| Compound | Case | Functional | Remark | E_t − E_v (0/-1), In0.5Ga0.5As [eV] |
|---|---|---|---|---|
| As dangling bond (backed by one Al, one Ga and one In) with added OH near the interface of Al2O3 on As-terminated In0.5Ga0.5As(001) | 0.8 Å into In0.5Ga0.5As from its As-terminated (001) underside, which forms interface 2 with Al2O3 | TASK | one site in one model; one charge is only metastable; a lower structure may be missing; the passivant also bonds to other atoms; the passivant doesn't stay bonded at the defect; the defect moves or rebonds away from this site; a nearby site is lower; a lower state of another sort isn't counted; the same calculation in HSE06 missed its lab check | -0.15 |